A Si dangling bond (backed by two Si and one Ge, a centre of the Pb family) with P in place of the Si near the interface of SiO2 on Si0.5Ge0.5(001) strained to Si (0.9 Å into the Si0.5Ge0.5 from interface 1) was studied in HSE06 (remark: one site in one model; shallow levels aren't counted), where its charge state with the lowest formation energy at every Fermi level in the Si$_{0.5}$Ge$_{0.5}$ gap equals 0.00 e.